First-principles data

OH-terminated α-cristobalite SiO₂(101) with 4.9 single Si-OH groups per nm², band of the antisymmetric C-H stretch of CH3 bonded to Si (6 modes per cell) at the reacting site before the step O-SiMe3* + AlMe2(OiPr) → O-AlMe(OiPr)* + SiMe4 (earlier: SiMe3(NMe2) binds at O-H and loses NMe2 as HNMe2), 1.6 nm² surface cell by r²SCAN+rVV10 (remark: such values missed their lab check in r2SCAN+rVV10) → minimum harmonic wavenumber among the band's modes 3089 cm-1, max. harmonic freq. in the band 3098 cm-1, harmonic vibrational frequency for an electric field normal to the surface 3097 cm-1, harmonic frequency for in-plane polarization 3091 cm-1